Calculated properties

According to HSE06 on r²SCAN geometries, an In atom (bonded to 5 O and 1 H; to 6 O without the defect; 2.07 Å from the defect) at interstitial H (charge -1; as H on metal; nearest metals Ga at 1.6 Å, In at 2.1 Å, In at 2.6 Å, In at 3.2 Å and In at 3.5 Å) in amorphous InGaO_x (In/Ga = 2/1) (remark: such values missed their lab check, which had only other elements; a learned potential made the glass; usually not the lowest form at this charge; the sign means little, as η is near 1) has a C_Q(¹¹⁵In) of 257 MHz. At the rev-vdW-DF2 level, adsorbed CH3CHNCH3 on Co/Si-terminated CoSi2(110) shows an adsorption-induced change in zero-point energy of 0.06 eV, a net charge of the adsorbed species by Bader analysis of -1.25 e, a Δφ on adsorption at 1.21 nm² per adsorbate of -0.51 eV and a top harmonic vibrational frequency of the adsorbed species of 3012 cm-1. According to optB88-vdW//rev-vdW-DF2, the reaction HMe-amd* → Me-amd* + H* on Al-terminated NiAl(100) (HMe-amd: N,N'-dimethylacetamidine, Me-amd: N,N'-dimethylacetamidinate) (remark: the same calculation in rev-vdW-DF2 missed its lab check) has an activation energy from the adsorbed reactant of 1.04 eV and a transition-state energy referenced to the vapor-phase reactant of -2.25 eV. According to ωB97M-V/SMD//B3LYP-D4, the third transition state (TS3) on the pathway in which HF2⁻ attacks WO2(OH)-OWO2OH (a cluster representing WO3) in water and cleaves its W–O bond (3 further explicit waters, etchant at 1 mol/L, a path on which the metal first binds the new group; at this point: W-O breaks) has a Wiberg bond index (WBI) for the W-O bond to the departing group of 0.03 and a q_IAO(leaving O) of -0.73 e. At the ωB97M-V without VV10//ωB97X-D3(BJ) level, gaseous InMe2(iPr-amd) (name: (N,N'-diisopropylacetamidinato)dimethylindium) (remark: not checked against measurements) shows an electronic contribution to the mean static polarizability of 26.4 Å^3. According to DFT (r2SCAN), an O atom (bonded to 5 Zn; 2.00 Å from the defect) at an O vacancy (charge +2; the missing O was bonded to 4 Zn; nearest metals Zn at 1.9 Å, Zn at 2.0 Å, Zn at 2.3 Å, Zn at 2.4 Å and Ga at 2.9 Å) in amorphous GaZnO_x (Ga/Zn = 1/5) (remark: such values missed their lab check; a learned potential made the glass; the sign means little, as η is near 1) has a ¹⁷O quadrupolar coupling constant C_Q of 1.64 MHz and an asymmetry parameter η of the electric field gradient tensor of 0.94. At the DFT (PBEsol) level, the band of the bend of OH bonded to Si (mixed with the Si-O stretch of OH bonded to Si; the lower in wavenumber of 2 such; one mode per cell) at the reacting site after the step O-H* + SiMe3(NMe2) → O-SiMe2(NMe2)* + CH4 on amorphous SiO2 with 4.1 OH per nm² (1.5 nm² cell) (remark: such values missed their lab check in r2SCAN+rVV10; one small patch, and a learned potential made the glass; the product may have lower forms) shows a harmonic frequency of 1087 cm-1. At the ωB97M-V/SMD//B3LYP-D4 level, the aqueous cleavage of the Ge-Ge bond of Ge(OH)3-GeH3 (a cluster model of germanium) by F⁻ with NH4⁺ (3 further explicit waters, etchant at 1 mol/L, its parts already together, associative path) (remark: this method missed its lab check; ωB97M-V's barriers for Ge and SiGe are far above those from measured etch rates) shows an electronic part (gas phase) of the Gibbs activation barrier at 25 °C of 25.5 kJ mol⁻¹, an implicit solvation term in ΔG‡ (25 °C) of 51.4 kJ mol⁻¹, a ΔZPVE term in ΔG‡ (25 °C) of -3.0 kJ mol⁻¹, a thermal contribution to the activation enthalpy (excluding zero-point energy) at 25 °C of -3.9 kJ mol⁻¹ and an entropy correction (-TΔS) to the Gibbs activation energy at 25 °C of 63.6 kJ mol⁻¹. According to r²SCAN on r²SCAN+rVV10 geometries, a Cl atom (in BCl2; bonded to B; one of 2 alike) of reacted BCl3 (split into BCl2HO (with OH from the slab, with no bond to the surface) and Cl (on Ge)) on Ge(100)-(2×1) slab with one OH at the same end of every dimer in a row and one H at the opposite end (θ = 0.78 nm⁻²) (remark: other products may be lower) has a ground-state Bader charge of Cl of -0.72 e, a final-state Bader charge of Cl, including the core-hole charge of 0.06 e, a screening electrons gained by the adsorbate with the core hole (Bader count, which overstates charge transfer) of 0.17 and a peak-to-peak variation of the initial-state chlorine 2p3/2 shift among like atoms of 0.06 eV. At the HSE06 ΔSCF on r²SCAN+rVV10 geometries level, an O atom (in C7H12HfNO; bonded to H and Hf, and to Ta of the surface) of the adsorbed product of the step O-Hf(C5H5)(NMe2)2* + H2O → O-Hf(C5H5)(NMe2)(OH)* + HNMe2 (earlier: HfCp(NMe2)3 binds at O-H and loses NMe2 as HNMe2) on amorphous Ta2O5 with 4.7 OH per nm² (coverage 0.79 per nm²) (remark: not checked against measurements; one small patch, and a learned potential made the glass; the surface is metastable, as it has a lower form; the product may have lower forms) shows an O 1s binding energy shift relative to O bonded to 2 H in gas-phase H2O of -3.10 eV. At the r²SCAN + T-matrix and Boltzmann transport level, Pt_Ga in wurtzite gallium nitride (defect conc. 1E20/cm3, q = -1, 2 unpaired e⁻, excl. free-carrier scattering) (remark: this method missed its lab check on dopants that give free carriers; the defect's scattering is probably a little low; leaves out scattering by the defect's spin or reorientation) shows a mode-averaged phonon-defect scattering rate at ν = 1 THz of 4.7 ns⁻¹, a mode-averaged phonon-defect scattering rate at ν = 1.5 THz of 550 ns⁻¹, a mode-averaged phonon-defect scattering rate at ν = 2 THz of 44 ns⁻¹, a mode-averaged phonon-defect scattering rate at ν = 3 THz of 69 ns⁻¹, a mode-averaged phonon-defect scattering rate at ν = 4 THz of 84 ns⁻¹ and a mode-averaged phonon-defect scattering rate at ν = 6 THz of 72 ns⁻¹. According to r²SCAN+rVV10, one He atom in SnO2 glass (at rest in the deepest energy well of a single cell, centered 2.34 Å from the closest atom of the undisturbed matrix, with a closest contact of 2.39 Å between He and O) (remark: a learned potential made the glass) has a harmonic vibrational frequency of the guest's highest mode with the glass atoms frozen of 390 cm-1, a 2nd highest harmonic frequency from the guest-only partial Hessian of 340 cm-1 and a 3rd highest harmonic frequency of the guest (host atoms fixed) of 280 cm-1. According to DFT (r2SCAN), layered hexagonal (held flat) ZnO with Ce on 2.08% of the cation sites and compensating vacancies on 2.08% of the cation sites (stress-free, one quasi-random Zn46CeO48 cell) (remark: not checked against measurements) has a relative energy (wurtzite phase = 0) of 117.7 meV per formula unit. According to r²SCAN+rVV10, a gain peak (mostly the symmetric C-H stretch of CH3 bonded to Si; the higher in wavenumber of 2 such) in the infrared difference spectrum (after less before, reacting groups only, field normal to the surface, 20 cm-1 line width) of the step O-H* + SiMe3(NMe2) → O-SiMe3* + HNMe2 on (111)-oriented bixbyite Y2O3 with a hydroxylated surface (bridging OH: 3.1 nm⁻²) (cell area 1.9 nm²) (remark: not checked against measurements; the product may have lower forms) has a ΔIIR gained per cell (equal-height single line) of 2.1 km/mol. According to rev-vdW-DF2, a bilayer of GaSe-type Ga2SSe (Se-Ga-Ga-S from the bottom) on SnS2 midway between AbC AccA and AbC BaaB stacking (stacking notation starts at the bottom, capitals mark anions, common in-plane lattice imposed on the layers) (remark: not checked against measurements; sensitive to the choice of valence shells) has an energy relative to AbC AccA stacking of 19.25 meV per unit cell and an interlayer distance between facing atomic planes of 3.221 Å. At the hybrid DFT (HSE06) level, H interstitial in amorphous In-La-O (In:La = 5:1) (site average) (remark: a learned potential made the glass; probably too shallow; leaves out levels buried in the valence band, so may be too shallow) shows an EKS(H, occupied) − EC at charge state -1 of -1.99 eV.